DFT results

- SnSi2Ge3 in I-4m2, +0.75% biaxial strain in the (001) plane: DFT (LDA) E_strain 1.014 meV/atom, avg. in-plane stress (+ = tension) 0.949 GPa
- TiSe2, sheet: GFN1-xTB (tight binding) mean in-plane stiffness (2D Young's modulus) 35.69 N/m
- Bi4SeTe5, nanosheet, +3.6% uniaxial strain in its plane, at right angles to a shortest lattice vector: DFT-PBEsol computed E_g (direct) 0.943 eV
- monoclinic SnSiO4 in P21: PBEsol+D3 computed E_g (direct) 2.595 eV